DFT-r2SCAN predicts that cubic Ac4Cu3GaO12 [Im-3m, cubic] has an electrons per atom (filled shells, Cu 3d) of 8.9, a band centre from the Fermi level (filled shells, Cu 3d) of -3.61 eV, an electrons per atom (filled shells, Ga 4s) of 0.4, a band centre from the Fermi level (filled shells, Ga 4s) of -6.55 eV, an electrons per atom (filled shells, Ga 4p) of 0.6 and a band centre from the Fermi level (filled shells, Ga 4p) of -4.47 eV. r2SCAN+rVV10 shifted to the HSE06 gap predicts that monoclinic C14H14BrNO2 [Cc, monoclinic] has a refractive index at 589 nm (at 47° from c) of 1.61, a refractive index at 589 nm (along b) of 1.74 and a refractive index at 589 nm (at 33° from a) of 1.85. r2SCAN shifted to the HSE06 gap gives monoclinic Ca4PNBr2 [P2/m, monoclinic] a refractive index at long wavelengths of 2.22, an electronic permittivity of 4.95, a refractive index at 589 nm of 2.42, a birefringence at long wavelengths of 0.037, a birefringence at 589 nm of 0.164 and an onset of direct absorption at 1 per μm of 2.27 eV. DFT-r2SCAN gives orthorhombic Hf7Sb2As2 [Imm2, orthorhombic] a field gradient Vzz (As) of -6.59 ×10²¹ V/m², a field gradient's asymmetry (As) of 0.67, a quadrupole coupling size (As) of 49.5 MHz and a highest NQR line (As) of 26.5 MHz. r2SCAN+rVV10 predicts that rhombohedral VSb3Se8 [R-3m, rhombohedral] has a calculated band gap of 0.00 eV. DFT-r2SCAN predicts that Ti4ZnAlO2 [P-6m2] has a field gradient Vzz (Zn) of -8.80 ×10²¹ V/m², a field gradient's asymmetry (Zn) of 0.00, a quadrupole coupling size (Zn) of 26.0 MHz, a highest NQR line (Zn) of 7.79 MHz, a field gradient Vzz (Al) of -3.75 ×10²¹ V/m² and a field gradient's asymmetry (Al) of 0.00. r2SCAN shifted to the HSE06 gap gives hexagonal CsMnH3 [P63/mmc, hexagonal] a calculated onset above band gap of 0.33 eV, an onset of direct absorption at 10 per μm of 3.01 eV, a direct absorption at 589 nm of 0.00 per μm and an efficiency of an ideal solar cell 0.5 μm thick by direct absorption of 7.9 %. DFT-r2SCAN predicts that monoclinic CsW2O2F9 [P2/c, monoclinic] has an electrons per atom (filled shells, Cs 5p) of 6.0, a band centre from the valence band top (filled shells, Cs 5p) of -3.56 eV, an electrons per atom (filled shells, W 5d) of 2.8, a band centre from the valence band top (filled shells, W 5d) of -3.46 eV, an electrons per atom (filled shells, O 2p) of 4.5 and a band centre from the valence band top (filled shells, O 2p) of -0.68 eV. DFT-HSE06 predicts that trigonal TlAgMnCl6 [P312, trigonal] has a calculated least direct gap of 1.22 eV and a calculated band gap with spin-orbit coupling of 0.99 eV. DFT-r2SCAN gives orthorhombic Hf3PdPt2Zn2Al [Amm2, orthorhombic] a quadrupole coupling size (Zn) of 6.77 MHz, a highest NQR line (Zn) of 1.81 MHz, a field gradient Vzz (Al) of 0.66 ×10²¹ V/m², a field gradient's asymmetry (Al) of 0.94, a quadrupole coupling size (Al) of 2.34 MHz and a highest NQR line (Al) of 0.626 MHz. r2SCAN shifted to the HSE06 gap with spin–orbit coupling gives trigonal FrPbBiCl6 [P312, trigonal] a refractive index at 589 nm (across c) of 1.94 and a refractive index at 589 nm (along c) of 1.92. DFT-r2SCAN predicts that monoclinic Sr3CuZn3 [C2/m, monoclinic] has a formation energy of -0.17 eV per atom. DFT-r2SCAN predicts that orthorhombic Mn5Ge [Cmmm, orthorhombic] has an interband ε2 (0.5 eV) of 58, an interband ε2 (0.75 eV) of 40, an interband ε2 (1 eV) of 30, an interband ε2 (1.25 eV) of 27, an interband ε2 (1.5 eV) of 19 and an interband ε2 (2 eV) of 17. DFT-r2SCAN predicts that orthorhombic Ba3Au4In4 [Immm, orthorhombic] has a formation energy of -0.68 eV per atom. DFT-r2SCAN gives orthorhombic Na2In [C2221, orthorhombic] a states at the Fermi level of 0.076 per eV per atom. DFT-HSE06 gives monoclinic Cs2FeGaS4 [C2, monoclinic] a calculated least direct gap of 2.97 eV.